First-principles data

Calculations on MoCp(CO)2(NO) adsorbed on Mo(321) with rev-vdW-DF2 yield a shortest bond from adsorbate Mo to surface Mo of 2.87 Å, a shortest bond from adsorbate C to surface Mo of 2.19 Å, a shortest bond from adsorbate O to surface Mo of 2.10 Å, a shortest bond from adsorbate N to surface Mo of 2.04 Å, a longest Mo-C bond length within the adsorbate of 2.36 Å and a longest C-C bond length within the adsorbate of 1.43 Å.